First-principles data

HSE gives the Sc2As(001) surface [#129] (7.4 Å thick film) a density of states within about 0.2 eV of the Fermi energy of 0.752 states/eV per atom. LDA+SOC predicts that the B1 NpSe(001) surface (11.4 Å thick film) has a density of states within about 0.2 eV of the Fermi energy of 3.118 states/eV per atom, a largest on-site spin moment of 3.380 μB and a largest absolute orbital contribution to an atom's magnetic moment of 3.659 μB. GGA-PBEsol predicts that Zr2Nb2C3 [#12] has a density of states within about 0.2 eV of the Fermi energy of 0.306 states/eV per atom. vdW-DF3-opt2 predicts that the SrMgGa4(11-20) surface [#187] (11.0 Å thick film) has a density of states within about 0.2 eV of the Fermi energy of 0.425 states/eV per atom. HSE predicts that the Pd3Al(101) surface [#140] (8.9 Å thick film) has a density of states within about 0.2 eV of the Fermi energy of 0.238 states/eV per atom. mBEEF gives the IrIn2(101) surface [#140] (10.7 Å thick film) a density of states within about 0.2 eV of the Fermi energy of 0.356 states/eV per atom. vdW-DF-cx gives the Ti5TaN6(010) surface [#12] (9.0 Å thick film) a density of states within about 0.2 eV of the Fermi energy of 0.385 states/eV per atom. vdW-DF-cx predicts that the NbNiSi(001) surface [#62] (14.0 Å thick film) has a density of states within about 0.2 eV of the Fermi energy of 0.795 states/eV per atom. OFR2 predicts that the RhAl3(0001) surface [#194] (7.7 Å thick film) has a density of states within about 0.2 eV of the Fermi energy of 0.599 states/eV per atom. r²SCAN gives a (100)-oriented slab of TiFePt2 (approximately 8 Å in thickness, {110}-oriented in the parent tetragonal frame, nickel in place of the outermost iron) (remark: doubtful) a density of states within about 0.2 eV of the Fermi energy of 0.754 states/eV per atom, a spin polarization near the Fermi level of -48.16 % and a largest on-site spin moment of 2.902 μB. HSEsol gives the FeCo3Pd2(10-10) surface [#164] (9.0 Å thick film) a density of states within about 0.2 eV of the Fermi energy of 0.290 states/eV per atom, a spin polarization near the Fermi level of -17.80 % and a largest on-site spin moment of 3.198 μB. vdW-DF3-opt1 predicts that the Ta4Ru5Zn(110) surface [#123] (8.9 Å thick film) (remark: doubtful) has a density of states within about 0.2 eV of the Fermi energy of 0.606 states/eV per atom. r²SCAN+SOC predicts that the Ta2MoPd(110) surface [#123] (4.6 Å thick film) has a density of states within about 0.2 eV of the Fermi energy of 0.921 states/eV per atom. HSEsol predicts that IrNiSe4 [#12] has a density of states within about 0.2 eV of the Fermi energy of 0.267 states/eV per atom. r²SCAN predicts that the NbMo(110) surface [#221] (11.3 Å thick film) has a density of states within about 0.2 eV of the Fermi energy of 0.794 states/eV per atom. r²SCAN+SOC gives the Y2PdGe2(100) surface [#127] (10.1 Å thick film) a density of states within about 0.2 eV of the Fermi energy of 0.540 states/eV per atom. HSE predicts that CaCoSb2 [#129] has a density of states within about 0.2 eV of the Fermi energy of 0.256 states/eV per atom, a spin polarization near the Fermi level of 32.85 % and a largest on-site spin moment of 1.814 μB. r²SCAN+SOC gives the (100) surface of HfTi2N [Cmmm] (9.1 Å film) a density of states within about 0.2 eV of the Fermi energy of 0.745 states/eV per atom. SG4 predicts that the Zr4AuAg(110) surface [#123] (9.2 Å thick film) has a density of states within about 0.2 eV of the Fermi energy of 1.429 states/eV per atom. DFT-LDA predicts that the ZrCuSiP(100) surface [#129] (5.3 Å thick film) has a density of states within about 0.2 eV of the Fermi energy of 0.793 states/eV per atom. optB88-vdW predicts that the Nb6VPd(100) surface [#139] (4.6 Å thick film) (remark: doubtful) has a density of states within about 0.2 eV of the Fermi energy of 1.333 states/eV per atom. r²SCAN predicts that Zr2FeIn [#123] (remark: doubtful: it relaxed to a cell whose proportions differ from the given one's by over 8%) has a density of states within about 0.2 eV of the Fermi energy of 0.483 states/eV per atom, an avg. Fermi velocity vF of 3.309 10⁵ m/s, a spin polarization near the Fermi level of 24.37 %, a Hill shear modulus of 33.01 GPa, a Hill Young's modulus EH of 89.81 GPa and a C11 of 161.9 GPa. HSE predicts that a (100)-oriented slab of Ag2Sn (thickness ≈ 7 Å) has a density of states within about 0.2 eV of the Fermi energy of 0.338 states/eV per atom. GGA-PBEsol predicts that the (001) surface of Mn4CuS8 [F-43m] (4.6 Å film) (remark: not the ground state) has a density of states within about 0.2 eV of the Fermi energy of 0.602 states/eV per atom, a spin polarization near the Fermi level of -20.97 % and a largest on-site spin moment of 1.288 μB. HSE gives the (100) surface of YFe2Ge2 [I4/mmm] (7.9 Å film) a density of states within about 0.2 eV of the Fermi energy of 0.274 states/eV per atom, a spin polarization near the Fermi level of 32.14 % and a largest on-site spin moment of 2.795 μB. BEEF-vdW predicts that the MoPtNi2(100) surface [#119] (5.4 Å thick film) has a density of states within about 0.2 eV of the Fermi energy of 1.202 states/eV per atom. SOGGA gives a (11-20) film of Mg2LaZn2Sn2 (about 9 Å thick (on the ordered crystal's own axes), with In for the outermost Mg) a density of states within about 0.2 eV of the Fermi energy of 0.335 states/eV per atom. HSE predicts that IrNi3 [P4/mmm] (remark: doubtful: the cells may be in different spin or electronic states, so their differences needn't come from the stated change) has a density of states within about 0.2 eV of the Fermi energy of 0.564 states/eV per atom, a spin polarization near the Fermi level of -38.56 % and a largest on-site spin moment of 1.025 μB. HSE gives the L12 Pt3Sn(311) surface (4.8 Å thick film) a density of states within about 0.2 eV of the Fermi energy of 0.416 states/eV per atom. GGA-PBEsol predicts that the MnGaSi(101) surface [#139] (8.7 Å thick film) has a density of states within about 0.2 eV of the Fermi energy of 0.606 states/eV per atom, a spin polarization near the Fermi level of 5.53 % and a largest on-site spin moment of 3.037 μB. DFT-LDA predicts that the ZrAg4(110) surface [#87] (4.6 Å thick film) has a density of states within about 0.2 eV of the Fermi energy of 0.708 states/eV per atom. HISS predicts that the Mo2GaC MAX phase(10-10) surface (5.3 Å thick film) has a density of states within about 0.2 eV of the Fermi energy of 0.536 states/eV per atom.